Calculations on a (010)-oriented surface of FeGeSi (Ima2) (slab thickness = 8.5 Å) with DFT-PBEsol yield a mean distance to the nearest neighbour of 2.350 Å, a distance between the film's outermost nuclei of 7.578 Å and a shortest distance between two atoms of 2.273 Å.
With DFT-r2SCAN, we obtain for a neutral Au vacancy in L12 Cu3Au (Pm-3m) (32-atom cell) a mean outward shift of the defect site's first shell of neighbours of -0.075 Å and a largest shift of a host atom of 0.075 Å.
With DFT-PBEsol, we obtain for the (100) surface of Ge4S3Se5 (C2) (5.1 Å film) (remark: doubtful: it includes the strain energy of another functional's geometry) a surface energy of 0.18 J/m2.
With DFT-r2SCAN, we obtain for AlIn2Ga2P3As2 (Cm) an electron effective mass of 0.09 m_e.
With DFT (LDA), we obtain for IrRu3Se8 (R-3) (remark: doubtful: it includes the strain energy of another functional's geometry) a formation energy of -0.47 eV/atom.
Calculations on GaAlAs2 (Cm) with GFN1-xTB (tight binding) yield a volume of 22.8 Å³/atom.
Calculations on the point defect O_i^{0} in K2TaNbO6 (Amm2) (30-atom supercell, elemental reference states) with DFT-r2SCAN yield a formation energy of 1.78 eV.
With DFT (LDA), we obtain for a 2D form of 1T-TiSe2 (5L) a work function of 5.61 eV.